Calculated properties

r²SCAN gives a SrMgSbF(102) slab (No. 129) (outermost layer MgF, subsurface Sb) a displacement of surface magnesium atoms away from the middle of the slab of 0.01 Å and a displacement of surface fluorine atoms away from the middle of the slab of -0.20 Å.

r²SCAN gives the (0001) surface of Mg5Rh2 (P63/mmc) (ending in half a plane of Mg over 3 Mg) a displacement of surface magnesium atoms away from the middle of the slab of -0.11 Å.

r²SCAN gives a Nb5MoSn2(100) slab (No. 115) (outermost layer half a layer of NbMoSn, subsurface Nb) a displacement of surface niobium atoms away from the middle of the slab of -0.31 Å, a displacement of surface molybdenum atoms away from the middle of the slab of -0.35 Å and a displacement of surface tin atoms away from the middle of the slab of 0.04 Å.

r²SCAN gives a ScRh2Al(111) slab (No. 225) (outermost layer half a layer of Sc, subsurface Rh) a displacement of surface scandium atoms away from the middle of the slab of -0.13 Å.

r²SCAN gives a PrMn2Si2(103) slab (No. 139) (outermost layer Mn, subsurface Si) a displacement of surface manganese atoms away from the middle of the slab of -0.16 Å.

r2SCAN+rVV10 gives a Ba3Sb2O(010) slab (No. 55) (outermost layer Ba, subsurface O) a displacement of surface barium atoms away from the middle of the slab of -0.11 Å.

r²SCAN predicts that a β-SrCN2(11-20) slab (No. 166) (outermost layer SrCN2, subsurface SrCN2) has a displacement of surface strontium atoms away from the middle of the slab of -0.17 Å, a displacement of surface carbon atoms away from the middle of the slab of -0.12 Å and a displacement of surface nitrogen atoms away from the middle of the slab of -0.13 Å.

r2SCAN+rVV10 gives a CuInTeS(010) slab (No. 9) (outermost layer InTe, subsurface S) a displacement of surface indium atoms away from the middle of the slab of -0.57 Å and a displacement of surface tellurium atoms away from the middle of the slab of 0.11 Å.